Computed values

## Zr3NbCo8 (Cm, no. 8), neutral Zr monovacancy (next to 12 Co and 4 Zr), 36-atom simulation cell
DFT-r2SCAN results
mean outward displacement of first-shell atoms from the defect site: -0.058 Å
largest displacement magnitude among host-lattice atoms: 0.549 Å

## ordered In0.25Al0.75P0.5As0.5 (P3m1, no. 156), neutral antisite Al on the In sublattice, 72-atom simulation cell
DFT-r2SCAN results
mean outward displacement of first-shell atoms from the defect site: -0.139 Å
largest displacement magnitude among host-lattice atoms: 0.160 Å

## MgIn2VO6 (R3, no. 146), neutral Mg monovacancy, 40-atom simulation cell
DFT-r2SCAN results
mean outward displacement of first-shell atoms from the defect site: 0.156 Å
largest displacement magnitude among host-lattice atoms: 0.194 Å

## HfInSe2 (R3m, no. 160), neutral Se monovacancy (site 1 of 2), 28-atom simulation cell
DFT-PBEsol results
mean outward displacement of first-shell atoms from the defect site: -0.017 Å
largest displacement magnitude among host-lattice atoms: 0.380 Å

## ordered Ga0.25Al0.75P0.25As0.75 (P3m1, no. 156), neutral antisite As on the Ga sublattice, 32-atom simulation cell
DFT-r2SCAN results
mean outward displacement of first-shell atoms from the defect site: 0.129 Å
largest displacement magnitude among host-lattice atoms: 0.172 Å

## β-BiI, neutral I monovacancy (site 2 of 2), 24-atom simulation cell
r2SCAN+D3(BJ) results
mean outward displacement of first-shell atoms from the defect site: -0.279 Å
largest displacement magnitude among host-lattice atoms: 0.354 Å

## La2IrRh3Ga4 (P-4m2, no. 115), neutral Rh monovacancy (site 3 of 3), 30-atom simulation cell
DFT-r2SCAN results
mean outward displacement of first-shell atoms from the defect site: -0.272 Å
largest displacement magnitude among host-lattice atoms: 0.284 Å

## ordered Mg0.25Hg0.75Se0.5Te0.5 (Cmm2, no. 35), neutral antisite Te on the Se sublattice, 32-atom simulation cell
DFT-r2SCAN results
mean outward displacement of first-shell atoms from the defect site: 0.133 Å
largest displacement magnitude among host-lattice atoms: 0.231 Å

## HfWRuC (P-6m2, no. 187), neutral Ru monovacancy (next to 6 Hf and 6 Ru), 32-atom simulation cell
DFT-r2SCAN results
mean outward displacement of first-shell atoms from the defect site: -0.013 Å
largest displacement magnitude among host-lattice atoms: 0.090 Å

## LaAg3In2 (P6_3/mmc, no. 194), neutral antisite La on the In sublattice, 36-atom simulation cell
DFT-r2SCAN results
mean outward displacement of first-shell atoms from the defect site: 0.098 Å
largest displacement magnitude among host-lattice atoms: 0.174 Å

## Ta2TiO6 (P4_2/mnm, no. 136), neutral Ti monovacancy, 36-atom simulation cell
DFT-r2SCAN results
mean outward displacement of first-shell atoms from the defect site: 0.111 Å
largest displacement magnitude among host-lattice atoms: 0.143 Å

## LaZnHfAs3 (P2_1/m, no. 11), neutral antisite Zn on the As sublattice (next to 1 Hf, 2 La and 3 Zn), 24-atom simulation cell
DFT-r2SCAN results
mean outward displacement of first-shell atoms from the defect site: -0.004 Å
largest displacement magnitude among host-lattice atoms: 0.150 Å

## Ta2VO6 (C2/m, no. 12), neutral vanadium monovacancy, 36-atom simulation cell
DFT-HSE06 results
mean outward displacement of first-shell atoms from the defect site: 0.326 Å
largest displacement magnitude among host-lattice atoms: 0.515 Å

## CuAl2O4 spinel, neutral Cu monovacancy, 28-atom simulation cell
DFT-r2SCAN results
mean outward displacement of first-shell atoms from the defect site: 0.066 Å
largest displacement magnitude among host-lattice atoms: 0.076 Å

## HfMoO4 (Cmmm), neutral Hf vacancy, 24-atom cell
DFT-r2SCAN results
mean outward displacement of first-shell atoms from the defect site: 0.249 Å
largest displacement magnitude among host-lattice atoms: 0.322 Å

## TiZr2TaSe8 (C2/m, no. 12), neutral Se monovacancy (site 4 of 4), 24-atom simulation cell
r2SCAN+D3(BJ) results
mean outward displacement of first-shell atoms from the defect site: 0.009 Å
largest displacement magnitude among host-lattice atoms: 0.020 Å

## LiLa2MoO6 (P21/c), neutral Mo vacancy, 40-atom cell
DFT-HSE06 results
mean outward displacement of first-shell atoms from the defect site: 0.190 Å
largest displacement magnitude among host-lattice atoms: 0.613 Å

## Cr2Ti2NbN5 (I4mm, no. 107), neutral Cr monovacancy (site 2 of 2), 50-atom simulation cell
DFT-r2SCAN results
remark: not the ground state
mean outward displacement of first-shell atoms from the defect site: 0.120 Å
largest displacement magnitude among host-lattice atoms: 0.143 Å

## Ba5SbP2 (Fmmm), neutral Ba vacancy (4-fold site), 32-atom cell
DFT-r2SCAN results
mean outward displacement of first-shell atoms from the defect site: 0.155 Å
largest displacement magnitude among host-lattice atoms: 0.264 Å

## Li2CaZrAs4 (P4mm), neutral Zr vacancy, 32-atom cell
DFT-r2SCAN results
mean outward displacement of first-shell atoms from the defect site: 0.033 Å
largest displacement magnitude among host-lattice atoms: 0.133 Å